DFT results

Task: estimate the r²SCAN result for V_Si[0] in willemite-II silicon nitride (I-43d) (supercell of 28 atoms) (remark: doubtful).
Answer: maximum site-projected spin moment 0.519 μ_B

Q: What does PBEsol+SOC give for sodium plutonium oxide (Na3PuO4) (Fmmm) (remark: doubtful: the moment doesn't fit the electron count, so bands are partly filled on this k-mesh)?
A: The maximum site-projected spin moment is 2.910 μ_B and the maximum absolute site-resolved orbital moment m_orb is 1.834 μ_B.

Q: What does GGA-PBEsol give for the (110) surface of Sc3CoZn2 (P4/mmm) (9.0 Å film) (remark: doubtful)?
A: The maximum site-projected spin moment is 0.000 μ_B.

Q: What does r²SCAN give for the gamma-nickel(111) surface (d_slab = 6.0 Å)?
A: The maximum site-projected spin moment is 0.884 μ_B.